Computed values

r²SCAN+rVV10 run on AgPbPuCl6 in P42nm finished: Pu atomic magnetic moment μ(Pu) = 4.71 Bohr magnetons
r²SCAN+rVV10 run on F5O2Pb in P-1 finished: O atomic magnetic moment μ(O) = 0.28 Bohr magnetons